crystal & symmetry & method & remark & result \\
\hline
Cu5Ga6 & Immm & r²SCAN & - & width of the hyperbolic frequency range 0.00 eV; average imaginary part of the interband relative permittivity (800–2500 nm) 58 \\
In$_3$UPu$_2$Te$_6$ & C2/m & r2SCAN+rVV10 & - & mean atomic volume 34.7 Å^3/atom \\
LiIn4Cl5 & I4/m & r2SCAN+rVV10 & - & effective mass of conduction electrons within the a–b plane 0.25 mₑ; electron effective mass m$_e$* along the c direction 0.41 mₑ \\
ordered Ba$_{0.5}$Ca$_{0.5}$Ag & P4/mmm & r²SCAN & - & real part of the dielectric function at 633 nm 0.96; imaginary part of the relative permittivity at 633 nm 11 \\
MgNiAu$_2$ & P4/mmm & r²SCAN & - & average QTAIM atomic volume of Mg 5.2 Å^3; average QTAIM atomic volume of Ni 13.1 Å^3; average QTAIM atomic volume of Au 21.3 Å^3 \\
Yb$_2$Pd$_3$AuSi$_4$ & P$\bar{4}$m2 & r²SCAN & - & avg. Bader charge (Yb) 1.51 e; avg. Bader charge (Pd) -0.78 e; avg. Bader charge (Au) -1.04 e; avg. Bader charge (Si) 0.09 e \\
Zr$_2$Pd$_2$Cu & P4/mbm & r²SCAN & - & absolute value of the nuclear quadrupole coupling constant of palladium 174 MHz; highest Pd NQR frequency 49.6 MHz; V$_{zz}$(Cu) 2.85 ×10²¹ V/m²; η$_Q$(Cu) 0.00; absolute value of the nuclear quadrupole coupling constant of copper 15.2 MHz; highest Cu NQR frequency 7.59 MHz \\
Co2TaSe3 & P21/m & r2SCAN+rVV10 & - & largest spin magnetic moment in an atom-centered sphere 1.78 μ_B \\
Na3TmSi2O7 & P6_3, #173 & HSE & 4f levels left out & computed electronic band gap 5.74 eV \\
VRh$_6$Ir & P4/mmm & r²SCAN & - & imaginary part of the interband dielectric function at 3 eV 18; imaginary part of the interband dielectric function at 5 eV 4.6 \\
PtCuAu & I4mm & r²SCAN & - & distance between the nearest platinum and copper atoms 2.61 Å; distance between the nearest copper and gold atoms 2.68 Å \\
Sr$_2$AgSn & P4/mmm & r²SCAN & - & formation energy per atom -0.51 eV atom⁻¹ \\
Ag$_4$InAl$_2$ & P3m1 & r²SCAN & - & imaginary part of the interband dielectric function at 3 eV 8.3; imaginary part of the interband dielectric function at 5 eV 2.9 \\
LaPd$_4$As$_3$ & P4/mmm & r²SCAN & - & average QTAIM atomic volume of La 21.5 Å^3; average QTAIM atomic volume of Pd 18.0 Å^3; average QTAIM atomic volume of As 18.3 Å^3 \\
CeZn2 & Imma & r²SCAN & - & V$_{zz}$(Zn) 1.75 ×10²¹ V/m²; η$_Q$(Zn) 0.34; absolute value of the nuclear quadrupole coupling constant of zinc 5.17 MHz; highest Zn NQR frequency 1.52 MHz \\
Y$_2$CuO$_4$ & Cmce & r2SCAN shifted to the HSE06 gap & - & long-wavelength refractive index 2.17; ε$_{inf}$ 4.70; index of refraction n for 589 nm light 2.30; birefringence Δn at long wavelengths 0.399; refractive-index anisotropy at 589 nm 0.547; Abbe number 9.7 \\
V$_4$C$_2$PS & P$\bar{6}$m2 & r²SCAN & - & avg. Bader charge (V) 1.42 e; avg. Bader charge (C) -1.74 e; avg. Bader charge (P) -1.07 e; avg. Bader charge (S) -1.13 e \\
La$_2$Rh$_4$GeSb$_3$ & P$\bar{4}$m2 & r²SCAN & - & absolute value of the nuclear quadrupole coupling constant of germanium 37.9 MHz; highest Ge NQR frequency 6.32 MHz \\
C6H4Cl2CuN2 & P21/c & r2SCAN+rVV10 & - & elastic stiffness constant C$_{11}$ 24.2 GPa; elastic stiffness constant C$_{12}$ 6.4 GPa; elastic stiffness constant C$_{13}$ 11.1 GPa; elastic stiffness constant C$_{22}$ 23.9 GPa; elastic stiffness constant C$_{23}$ 11.7 GPa; elastic stiffness constant C$_{33}$ 30.3 GPa \\
TaAlGe & C2/c & r²SCAN & - & V$_{zz}$(Ta) -7.24 ×10²¹ V/m²; η$_Q$(Ta) 0.30; absolute value of the nuclear quadrupole coupling constant of tantalum 555 MHz; highest Ta NQR frequency 118 MHz; V$_{zz}$(Al) -1.79 ×10²¹ V/m²; η$_Q$(Al) 0.68 \\
TaAu$_2$Zn & P4/mmm & r²SCAN & - & avg. Bader charge (Ta) 1.17 e; avg. Bader charge (Au) -0.85 e; avg. Bader charge (Zn) 0.52 e \\
RbK2GaAs2 & Ibam, #72 & r2SCAN+rVV10 & - & mean atomic volume 32.2 Å^3/atom \\
Ti12ZnSn3 & Pmmm & r²SCAN & - & total magnetic moment per atom 0.13 μB per atom \\
NaCaVO$_4$ & Cmcm & r²SCAN & - & computed electronic band gap 4.14 eV \\